Computed values

At the BEEF-vdW level, neutral V$_\text{B}$ in Nb$_{5}$B$_{2}$As (Fmmm, orthorhombic) (calculated in a cell of 32 atoms) shows a mean density of states in a window of roughly ±0.4 eV centred on E$_{F}$ of 0.429 states/eV per atom.